Crystal; Symmetry; System; Method; p contribution to the site's PAW-sphere spin magnetisation [electrons]
monoclinic hafnium oxide; P2_1/c, No. 14; Lu on the Hf site neighboring Sn on the Hf site (Lu_Hf–Sn_Hf), charge +1, spin 1, about C1 symmetry, nucleus: O with 2 Hf at 2.12 to 2.21 Å and 1 Lu at 2.23 Å, with the most spin; HSE06; 0.636